PET-MAD-S 1.6 (machine-learned potential) gives B7P2Bi3Sb2 (space group R3m, no. 160) a G_VRH of 81.05 GPa, a VRH Young's modulus of 192.0 GPa, a C11 of 213.0 GPa, a C12 of 48.56 GPa, a C13 of 33.29 GPa and a C33 of 257.4 GPa.